According to DFT-PBEsol, a neutral Ba antisite on the In site (next to 2 Ag and 3 In) in BaAgIn₆ (P4/mmm) (vs. pure elements, 32 atoms/cell) has a formation enthalpy of 0.80 eV.

At the DFT-PBEsol level, the neutral Fe self-interstitial in Na₂FeSe₂ (Ibam) (vs. pure elements, 30 atoms/cell) (remark: not the ground state) shows a formation enthalpy of 2.09 eV.